Ni at the Σ9 (111)/(-1-15) asymmetric [1-10] tilt boundary of an fcc Cu bicrystal, substituting for Cu 2.4 Å from the boundary plane, one solute atom per 1.00 nm² by r²SCAN (remark: this method missed its lab check) -> impurity segregation energy with respect to the substitutional position in bulk Cu (negative = attractive) 0.00 eV